Simulation summary

r²SCAN+rVV10 on rescaled r²SCAN geometries predicts that one S atom captured by the C monovacancy in CMo₂ (Pbcn) (S next to 6 Mo, including the vacancy's formation, S taken from H2S with release of H2, removed C referred to the pure element) (remark: not checked against measurements) has a solution energy (without zero-point energy) of 2.01 eV and a solution energy (with zero-point energy from r2SCAN) of 1.95 eV. PBEsol on rescaled r²SCAN geometries predicts that a Cᵢ center in NbSi₂ (P6₂22) (most stable site, C next to 4 Si, C taken from diamond) (remark: not checked against measurements) has a solution energy (without zero-point energy) of 2.78 eV.